DFT results

Formula  Case  Functional  Remark  Quadrupole coupling C_Q of ¹⁷O [MHz]
amorphous InGaZnO4 of low density (5.24 g/cm³)  O atom (bonded to 2 In and 1 Ga at 1.89 to 2.40 Å), defect-free, quenched sample 1  HSE06 on r2SCAN geometries  such values missed their lab check; a learned potential made the glass  -3.00
amorphous indium gallium zinc oxide with an atomic ratio of In:Ga:Zn = 1:1:2  O atom (bonded to 2 In and 2 Zn; to 1 In and 2 Zn without the defect; 3.28 Å from the defect) at an O vacancy (charge +2; the missing O was bonded to 1 In, 1 Ga and 2 Zn; nearest metals Zn at 1.8 Å, In at 2.3 Å, Zn at 2.5 Å, Zn at 3.0 Å and Ga at 3.1 Å)  LAK on r2SCAN geometries  such values missed their lab check; a learned potential made the glass; includes a lasting rearrangement of the glass  1.83
amorphous In-Ga-Zn oxide (In:Ga:Zn = 2:1:1)  O atom (bonded to 2 In and 1 Zn at 1.90 to 2.15 Å), defect-free, quenched sample 2  HSE06 on r2SCAN geometries  such values missed their lab check; a learned potential made the glass  2.73